We ran RPBE//rev-vdW-DF2 on the reaction 3 Ir(CH2CHCH2)(CO)3(g) + 5 SiH4(g) → Ir3Si5(s) + 3 CH3CHCH2(g) + 9 CO(g) + 17/2 H2(g) (remark: this method missed its lab check, putting depositions too far uphill) and found that its electronic reaction energy is -1.02 eV, its reaction free energy with each gas at 1 bar (200 °C) is -9.08 eV, its reaction free energy with each gas at 1 bar (300 °C) is -10.64 eV and its reaction free energy with each gas at 1 bar (400 °C) is -12.20 eV.
We ran RPBE-D3//r2SCAN+rVV10 on ClF3 adsorbed on Ge(100)-(2×1), with one Cl on each dimer atom (coverage 0.78 per nm², intact) (remark: not checked against measurements; at best metastable, as a reacted form is lower in r2SCAN+rVV10) and found that its adsorption energy (negative if bound) is -0.22 eV.
We ran binary-encounter-Bethe (BEB) theory on Hartree-Fock orbitals with an ωB97M-V threshold on gaseous Ta(NtBu)(NMe2)2 (name: (tert-butylimido)bis(dimethylamido)tantalum) (remark: not checked against measurements; Hartree-Fock's electronic state may differ from DFT's) and found that its electron-impact ionization rate coefficient (Maxwellian electrons, kT = 2 eV) is 1.5e-15 m³/s, its electron-impact ionization rate coefficient (Maxwellian electrons, kT = 3 eV) is 8.7e-15 m³/s, its electron-impact ionization rate coefficient (Maxwellian electrons, kT = 5 eV) is 4.8e-14 m³/s and its electron-impact ionization rate coefficient (Maxwellian electrons, kT = 10 eV) is 2.3e-13 m³/s.
We ran r2SCAN on an In atom (bonded to 5 O at 2.04 to 2.33 Å) in a-In–Ga–Zn–O with cation ratio In:Ga:Zn = 3:1:2 (defect-free, melt-quenched sample 2) (remark: such values missed their lab check, which had only other elements; a learned potential made the glass; the sign means little, as η is near 1) and found that its quadrupole coupling C_Q of ¹¹⁵In is -110 MHz and its field-gradient asymmetry η is 0.94.
When a single Ir adatom on Ir(111) with 25% of the surface-layer atoms replaced by Mn is calculated with PBEsol (remark: the added element's arrangement is assumed), the distance to the nearest Ir atom (at the easiest hop's saddle) is 2.39 Å, the height above the clean surface's outermost atom (at the easiest hop's saddle) is 1.84 Å, the Bader charge (at the easiest hop's saddle) is -0.19 e and the magnitude of its Hirshfeld spin moment (at the easiest hop's saddle) is 0.46 μB.
When the reaction [C5H7O2]* + Hf(NMe2)4 → NMe2* + [C5H7O2]Hf(NMe2)3* (Hf(NMe2)4 = tetrakis(dimethylamido)hafnium) at a full inhibitor layer of acetylacetone (enol) (bound by Hacac → C5H7O2* + ½ H2; 3.4 per nm²) on pristine TiN(100) (1.78 nm² supercell, gas pressure 10 Pa) is calculated with transition-state theory on optB88-vdW//r2SCAN+rVV10 (remark: not checked against measurements; from a constrained structure, not a true saddle; its electronic state is in doubt; with estimated vibrations), the Arrhenius activation energy of the reaction from the adsorbed state (250 °C) is 3.68 eV and the log10 of the rate constant of the reaction from the adsorbed state in s⁻¹ (250 °C) is -27.7.
When the aqueous reaction HBr + GaCl2(SbH2)(H2O) → GaBrCl2(H2O) + SbH3 (undissociated molecules at 1 mol/L in pure water, no explicit solvent) is calculated with DLPNO-CCSD(T)/CBS//B3LYP-D4 plus ωB97M-V/SMD solvation (remark: checked against only a few measurements), the Gibbs energy of reaction at 25 °C is -51.7 kJ/mol.
When the F + Ir system (two neutral atoms in free space) (lowest state found, head-on (180° c.m. scattering), c.m. energies) is calculated with scalar-relativistic PBE0 (remark: not checked against measurements; lacks spin-orbit coupling, which matters here), the distance of closest approach (at 1 eV) is 1.428 Å, the distance of closest approach (at 3 eV) is 1.381 Å, the distance of closest approach (at 10 eV) is 1.274 Å, the distance of closest approach (at 30 eV) is 1.122 Å, the distance of closest approach (at 100 eV) is 0.906 Å and the distance of closest approach (at 300 eV) is 0.703 Å.
When the reaction Co(CH3NC(CH3)NCH2)* → Co* + CH3NC(CH3)NCH2* on Co/Si-terminated CoSi(100) is calculated with RPBE//rev-vdW-DF2, the activation barrier from the adsorbed reactant is 0.73 eV.
We ran ωB97X-D3(BJ) on gaseous GaMe(NHMe)⁺ (singlet, cation of: methyl(methylamido)gallium) and found that its Ga-C distance (center to ligand) is 1.902 Å, its Ga-N distance is 1.747 Å and its C-Ga-N angle is 179 degrees.
We ran r2SCAN+rVV10 on vacancy-compensated Sr-doped Pca2₁ ZrO2, Sr on 3.12% of cation sites and vacancies on 1.56% of O sites ((111) thin film under +1% biaxial strain, one quasirandom Zr31SrO63 supercell) (remark: not checked against measurements) and found that its mean static permittivity (at fixed strain) is 26.2, its static permittivity normal to the film (at fixed strain) is 26.0, its mean optical permittivity is 4.99, its static permittivity along the long axis a (at fixed strain) is 22.2, its static permittivity along b (at fixed strain) is 27.6 and its static permittivity along the polar axis c (at fixed strain) is 28.9.
When interstitial O2 in an amorphous In–Ga–Zn oxide with atomic ratio In:Ga:Zn = 5:1:3 (at a site beside a void where it rests at charge 0 as a triplet O2 molecule, with O bonded to Zn at 2.40 Å, In at 2.62 Å, and O bonded to no metal, Fermi level at the conduction band minimum, against O2 gas) is calculated with DD-PBE0 (remark: a learned potential made the glass; not checked against measurements, and a related check on crystals missed; without dispersion; one site in one model), the formation energy (charge 0) is 1.54 eV, the formation energy (charge -1) is 0.72 eV and the formation energy (charge -2) is 0.00 eV.